DFT results

rutile tin dioxide, Sn-site Mg (Mg(Sn)), charge +1, spin 3/2, about Cs symmetry, nucleus: Mg with 6 O at 1.96 to 2.22 Å, part of the defect, 2.18 Å from the atom with the most spin by HSE (remark: a lower, rearranged state exists; the ground state is unsure; the isotropic part lacks core polarization) -> A_iso(²⁵Mg) 1.62 MHz, b(²⁵Mg) = (A∥ − a)/2 0.04 MHz
amorphous In-Zn mixed oxide with a molar In-to-Zn ratio of 1:5, O atom (bonded to 4 Zn; 3.04 Å from the defect) at interstitial H (charge -1; as a hydroxyl; nearest metals In at 2.3 Å, Zn at 2.4 Å, Zn at 2.5 Å, Zn at 2.5 Å and Zn at 2.6 Å) by LAK on r2SCAN geometries (remark: such values missed their lab check; a learned potential made the glass; metals trap two of the electrons, and in HSE06 such forms are almost never as stable as charge +1) -> ¹⁷O quadrupole coupling C_Q (eQV_zz/h) -2.52 MHz
Ru(0001) slab with an ordered (2×2) overlayer of O adatoms in threefold hcp positions (¼ monolayer), C atom (in C9H15Pt; bonded to 2 H and C, and to 2 Ru of the surface) of the adsorbed product of the step Pt(MeCp)Me3 → C9H15Pt* + H* (Pt(MeCp)Me3 dissociates at a C-H bond of the ring's methyl), coverage 0.99 per nm² by RPBE ΔSCF on r2SCAN+rVV10 geometries (remark: its lab check passed, but had no case like this; the product may have lower forms) -> C 1s BE (vs. EF, one-point calibration to experiment) 283.98 eV
an isolated pair of neutral Si and S atoms, lowest electronic state found, head-on collision, by centre-of-mass energy by scalar-relativistic PBE0 (remark: not checked against measurements) -> closest-approach distance at 1 eV 1.468 Å, closest-approach distance at 3 eV 1.427 Å, closest-approach distance at 10 eV 1.323 Å, closest-approach distance at 30 eV 1.153 Å, closest-approach distance at 100 eV 0.874 Å, closest-approach distance at 300 eV 0.625 Å
bare TiSi2 (C54) (001), reaction AcOH → C2H3O2* + H* (by C-H scission; AcOH = acetic acid), 1.57 nm² cell by rev-vdW-DF2//r2SCAN+rVV10 (remark: r2SCAN+rVV10 missed its lab check on barriers; the slab has a lower form) -> ETS relative to the separated reactants -0.41 eV
pseudomorphic Zr overlayer on single-layer WS2 by r2SCAN+rVV10 -> epitaxial strain vs. relaxed hcp (0001) of the film material (tension > 0) -2.0 %
clean Mo(110), reaction [C5H4N]* + Mo(NtBu)2(NMe2)2 → NMe2* + [C5H4N]Mo(NtBu)2(NMe2)* (Mo(NtBu)2(NMe2)2 = bis(tert-butylimido)bis(dimethylamido)molybdenum) at a full inhibitor layer of pyridine (bound by pyridine → C5H4N* + ½ H2; 4.6 per nm²), less one molecule per cell,, 1.54 nm² cell by r2SCAN+rVV10 (remark: not checked against measurements; from a constrained structure, not a true saddle; its electronic state is in doubt) -> surface reaction barrier starting from the adsorbed state 1.79 eV
amorphous MoO3 surface bearing 4.1 OH groups per square nanometer, a model of the native oxide on Mo metal, reaction Hf(NMe2)4 → Hf(NMe2)3* + NMe2* (Hf(NMe2)4 = tetrakis(dimethylamido)hafnium) at a full inhibitor layer of aniline (bound by aniline + OH* → C6H6N* + H2O; 2.7 per nm²), 1.46 nm² cell, gas at 10 Pa by transition-state theory on HSE06-D3(BJ)//r2SCAN+rVV10 (remark: not checked against measurements; a structure isn't fully relaxed; from a constrained structure, not a true saddle; one patch of a glass that a learned potential made; with estimated vibrations) -> base-10 logarithm of the unimolecular rate constant from the adsorbed state in s⁻¹ at 250 °C 6.5
amorphous In-Ga mixed oxide with a molar In-to-Ga ratio of 3:1, O atom (bonded to 2 In and 1 Ga at 1.82 to 2.15 Å), defect-free, quenched sample 3 by r2SCAN with semicore states (remark: such values missed their lab check; a learned potential made the glass) -> ¹⁷O quadrupole coupling C_Q (eQV_zz/h) 5.44 MHz
wurtzite AlN alloyed with Mg at 2.08% of the metal sites and O at 2.08% of the non-metal sites, stress-free, one quasi-random Al47MgN47O cell, uniform polarization reversal through the layered hexagonal structure by r2SCAN+rVV10 -> volume per cation site (TS) 19.65 Å³, c/a ratio at the transition state 1.305, theoretical band-gap energy (at the transition state) 3.87 eV
(3-aminopropyl)triethoxysilane adsorbed on amorphous SiO2 with 4.1 OH per nm², coverage 0.69 per nm², intact by ωB97M-V//r2SCAN+rVV10 (remark: the same calculation in r2SCAN+rVV10 missed its lab check; one small patch, and a learned potential made the glass; the surface is metastable, as it has a lower form) -> E_ads (negative for stable adsorption) -1.80 eV
InGaZnO4 quenched into the amorphous state at 270 K ps⁻¹, Ga atom (bonded to 4 O; 3.37 Å from the defect) at interstitial H (charge -1; as a hydroxyl; nearest metals Zn at 2.3 Å, In at 2.5 Å, In at 2.6 Å, In at 2.7 Å and In at 2.9 Å) by LAK on r2SCAN geometries (remark: such values missed their lab check; a learned potential made the glass; metals trap two of the electrons, and in HSE06 such forms are almost never as stable as charge +1) -> gallium-71 quadrupolar coupling C_Q 12.0 MHz